DFT results

1. ordered In₀.₄Ga₀.₆P (space group C2): SevenNet-l3i5 (machine-learned potential) volume 22.9 Å³/atom
2. strontium zirconium lead oxide (Sr₂ZrPbO₆) (space group Amm2): r²SCAN+rVV10 volume 14.6 Å³/atom
3. silver tantalum niobium oxide (Ag₂TaNbO₆) (space group R3), -2% biaxial strain in the (0001) plane: PET-OMat-S+D3(BJ) (machine-learned potential) volume 12.1 Å³/atom
4. Pb₄SSe₂Te (space group Pmm2), at 1.5 GPa: GFN1-xTB (tight binding) volume 26.6 Å³/atom
5. niobium vanadium gallium germanide (Nb₃V₃GaGe) (space group R3): PET-OMAD-S (machine-learned potential) elastic constant C44 63.66 GPa, Poisson's ratio (Hill average) 0.340, longitudinal speed of sound in a polycrystal 5.399 km/s, transverse speed of sound in a polycrystal 2.657 km/s, elastic Debye temperature 360.7 K
6. Hf2N (space group P42/mnm), at 4 GPa: PET-MAD-S 1.6 (machine-learned potential) volume 15.0 Å³/atom
7. ZnCdSi₂S₆ (space group R3), +1.12% shear strain between [11-20] and [1-100]: DFT-PBEsol electron effective mass 0.57 m_e
8. InTlNSb (space group P3m1): DFT-PBEsol (remark: without LO-TO splitting) highest zone-center phonon 492 cm-1
9. hafnium phosphide (Hf₃P₄) (space group I4̄3d): DFT-PBEsol formation energy -1.10 eV/atom
10. 1T-PtSe2 (space group P-3m1): PBE+D3(BJ) formation energy -0.38 eV/atom
11. SnNb₂C MAX phase: PET-OMat-S (machine-learned potential) formation energy -0.46 eV/atom
12. R-Nb₂O₅ (space group C2/m), +2% uniaxial strain along [100], other dimensions held: DFT-PBE electron effective mass 0.58 m_e [expt.: Nb2O5 (α): electron mass = 4 m_e (oxygen-deficient, n-type, Seebeck effect)]
13. AlGa₂SbAs₂ (space group Cm): DFT (LDA) volume 24.0 Å³/atom
14. cadmium tin oxide (CdSn₃O₄), 2D sheet, on the lattice of MgSn3O4: DFT-PBEsol (remark: doubtful) electron effective mass 2.65 m_e
15. Ni2GeO4 (space group Fd-3m), +0.75% biaxial strain in the (001) plane: DFT-PBEsol volume 9.9 Å³/atom
16. hcp Re (space group P6₃/mmc), at 10 GPa: DFT-r2SCAN lattice constant a 2.735 Å, lattice constant c 4.434 Å, density 21.54 g/cm³, mean distance to the nearest neighbour 2.722 Å, shortest distance from Re to its first shell of neighbours 2.722 Å, longest distance from Re to its first shell of neighbours 2.735 Å [expt.: Re (hcp, P63/mmc) at ambient pressure: a = 2.761, c = 4.458 Å (293 K); Re (hex, P63/mmc) at ambient pressure: density = 21 g/cm³]
17. Li-Ce compound Li₂Ce (space group Fd3̄m): SevenNet-l3i5 (machine-learned potential) formation energy 0.23 eV/atom
18. GaIn₃Se₂S₂ (space group P3m1), +3% biaxial strain in the (0001) plane: r²SCAN+D3(BJ) hole mass (harmonic mean over directions) 0.284 m_e
19. L21 SnFeRu₂: DFT (LDA) magnetic moment 0.96 μB/atom [expt.: saturation moment per atom = 0.825 μB (Heusler, 77 K, in a field of 7 kOe)]
20. B₂NP (space group P3m1): DFT-PBE elastic constant C13 55.28 GPa, elastic constant C33 643.7 GPa, elastic constant C44 166.6 GPa, Poisson's ratio (Hill average) 0.164, Vickers hardness (empirical estimate) 27.98 GPa, longitudinal speed of sound in a polycrystal 12.15 km/s
21. W4S7Se (space group P3m1), -3% uniaxial strain along [11-20]: rev-vdW-DF2 hole mass (harmonic mean over directions) 1.001 m_e, energy relative to the unstrained cell 12.79 meV/atom, uniaxial stress, positive in tension -7.619 GPa
22. Cr₂OSI₂ (space group Pmm2): DFT-HSE06 largest spin moment on one atom 3.094 μB
23. ZrHf₂CN₂ (space group Imm2), +2% biaxial strain in the (001) plane, other dimensions held: DFT (LDA) mean distance to the nearest neighbour 2.266 Å, shortest distance from Zr to its first shell of neighbours 2.297 Å, longest distance from Zr to its first shell of neighbours 2.334 Å
24. Mo₂WGeSi₅ (space group Cm), -2.4% uniaxial strain along [010]: DFT-r2SCAN density of states within about 0.2 eV of the Fermi level 0.076 states/eV per atom, energy relative to the unstrained cell 11.47 meV/atom, uniaxial stress, positive in tension -11.36 GPa